Computed values

non-crystalline HfO$_2$ with 6.7 surface OH groups per square nanometer, trimethylindium adsorbed on a full inhibitor layer of (dimethylamino)trimethylsilane (bound by SiMe3(NMe2) + H* → SiC3H9* + C2H7N; 2.5 per nm²), 1.19 nm² cell, gas at 10 Pa by transition-state theory on rev-vdW-DF2//r2SCAN+rVV10 (remark: not checked against measurements; one patch of a glass that a learned potential made; with estimated vibrations) => log10 of the fractional coverage of physisorbed or chemisorbed intact molecules in equilibrium with the gas at 250 °C, not counting reactions -13.7
bare (100) face of TiN, MoCl5 adsorbed on a full inhibitor layer of benzoic acid (bound by PhCOOH → C7H5O2* + ½ H2; 5.6 per nm²), 1.78 nm² cell, gas at 10 Pa by transition-state theory on optB88-vdW//r2SCAN+rVV10 (remark: not checked against measurements; each molecule is taken to wait as the bound ion; the adsorbed precursor is ionized, so this holds only at about one per cell; with estimated vibrations) => log10 of the fractional coverage of physisorbed or chemisorbed intact molecules in equilibrium with the gas at 400 °C, not counting reactions -0.1
clean W(110) surface, (tert-butylimido)tris(dimethylamido)tantalum adsorbed on a full inhibitor layer of butanethiol (bound by BuSH → C4H9S* + ½ H2; 6.1 per nm²), less one molecule per cell,, 1.48 nm² cell, gas at 10 Pa by transition-state theory on optB88-vdW//r2SCAN+rVV10 (remark: not checked against measurements; the reference layer relaxed to a lower form; with estimated vibrations) => log10 of the fractional coverage of physisorbed or chemisorbed intact molecules in equilibrium with the gas at 250 °C, not counting reactions -7.4